Calculated properties

When Zr3Hf2AlC2 (space group P3m1, #156) (lattice parameters set to Zr3Ta2AlC2 values) is calculated with PBEsol, the basal-plane ρe-ph at room temperature is 25.42 uOhm cm, the c-axis electron-phonon resistivity at room temperature is 198.0 uOhm cm, the λep is 0.336 and the conduction-electron mean free path at room temperature is 7.715 nm.
When Rh2InSn (space group P4/mmm) is calculated with r2SCAN, the basal-plane ρe-ph at room temperature is 28.65 uOhm cm, the c-axis electron-phonon resistivity at room temperature is 15.56 uOhm cm, the λep is 0.676 and the conduction-electron mean free path at room temperature is 6.536 nm.
When ZrPd2Ag (space group I4/mmm, #139) is calculated with r2SCAN, the basal-plane ρe-ph at room temperature is 10.49 uOhm cm, the c-axis electron-phonon resistivity at room temperature is 10.96 uOhm cm, the λep is 0.173 and the conduction-electron mean free path at room temperature is 14.67 nm.
We ran r2SCAN on Ta2NbIn (space group P4/mmm, #123) (lattice parameters set to Zr2NbIn values) and found that its basal-plane ρe-ph at room temperature is 40.00 uOhm cm, its c-axis electron-phonon resistivity at room temperature is 107.9 uOhm cm, its λep is 0.532 and its conduction-electron mean free path at room temperature is 3.876 nm.
When Ti4Zn (space group I4/mmm, #139) is calculated with r2SCAN, the basal-plane ρe-ph at room temperature is 55.50 uOhm cm, the c-axis electron-phonon resistivity at room temperature is 101.7 uOhm cm, the λep is 0.815 and the conduction-electron mean free path at room temperature is 2.262 nm.
When ordered Zr0.5Ti0.5N (space group P-6m2, #187) is calculated with r2SCAN, the basal-plane ρe-ph at room temperature is 31.28 uOhm cm, the c-axis electron-phonon resistivity at room temperature is 12.25 uOhm cm, the λep is 0.388 and the conduction-electron mean free path at room temperature is 7.943 nm.
We ran r2SCAN on NbRuAl2 (space group P4/mmm, #123) and found that its basal-plane ρe-ph at room temperature is 16.86 uOhm cm, its c-axis electron-phonon resistivity at room temperature is 17.24 uOhm cm, its λep is 0.468 and its conduction-electron mean free path at room temperature is 6.839 nm.
We ran r2SCAN on LaPtZnAl2 (space group I4mm, #107) (lattice parameters set to SrPtZnAl2 values) and found that its basal-plane ρe-ph at room temperature is 20.36 uOhm cm, its c-axis electron-phonon resistivity at room temperature is 36.23 uOhm cm, its λep is 0.459 and its conduction-electron mean free path at room temperature is 6.316 nm.
We ran r2SCAN on SrMgAu5 (space group I-4m2, #119) and found that its basal-plane ρe-ph at room temperature is 21.09 uOhm cm, its c-axis electron-phonon resistivity at room temperature is 27.67 uOhm cm, its λep is 0.477 and its conduction-electron mean free path at room temperature is 7.823 nm.
We ran r2SCAN on ScTiCu4Al2 (space group P4/mmm, #123) and found that its basal-plane ρe-ph at room temperature is 12.91 uOhm cm, its c-axis electron-phonon resistivity at room temperature is 13.01 uOhm cm, its λep is 0.195 and its conduction-electron mean free path at room temperature is 13.35 nm.
When Sc4Ir2Pt (space group R-3m, #166) is calculated with r2SCAN, the basal-plane ρe-ph at room temperature is 15.56 uOhm cm, the c-axis electron-phonon resistivity at room temperature is 16.01 uOhm cm, the λep is 0.234 and the conduction-electron mean free path at room temperature is 9.926 nm.
When SrPtGe3 (space group I4mm) is calculated with PBEsol, the basal-plane ρe-ph at room temperature is 17.81 uOhm cm, the c-axis electron-phonon resistivity at room temperature is 25.78 uOhm cm, the λep is 0.396 and the conduction-electron mean free path at room temperature is 9.167 nm.